Computed values

compound & symmetry & system & functional & remark & result \\
\hline
iron(IV) chloride & No. 65 & - & r²SCAN+rVV10 & - & largest spin moment on one atom 3.372 μB \\
Al$_3$CoRhIr(110) surface & No. 99 & 8.3 Å thick layer & LDA & - & density of states within about 0.2 eV of the Fermi level 0.581 states/eV per atom; spin polarisation near the Fermi level -7.51 %; largest spin moment on one atom 0.163 μB \\
Sc$_3$As$_2$S(010) surface & No. 71 & 10.7 Å thick layer & HSE06 & doubtful: it includes the strain energy of another functional's geometry & surface energy 0.65 J/m² \\
SnIn$_2$Mg$_3$O$_8$ & No. 8 & Mg$_{In}^{0}$ defect (site 1 of 2), simulation box of 28 atoms & r²SCAN & - & net spin moment of the cell 1 μB; largest spin moment on one atom 0.195 μB \\
Heusler InCu$_2$Y & No. 225 & - & HSE06 & - & density of states within about 0.2 eV of the Fermi level 0.266 states/eV per atom; mean Fermi velocity 8.180 10⁵ m/s \\
TaSn3S2Se6 & P3m1 & neutral S-on-Se antisite (site 5 of 6), 36-atom cell & r²SCAN+D3(BJ) & - & density of states within about 0.4 eV of the Fermi level 0.207 states/eV per atom \\
magnesium tetraboride & No. 62 & Lu$_{Mg}$ defect, on 1 of 8 sublattice sites & optB88-vdW & doubtful: it includes the strain energy of another functional's geometry & substitution energy -0.64 eV \\
SnTiPb$_2$O$_6$ & No. 146 & V$_{Pb}^{0}$ defect (site 1 of 2), simulation box of 30 atoms & r²SCAN & - & mean outward shift of the defect site's first shell of neighbours 0.125 Å; largest shift of a host atom 1.265 Å \\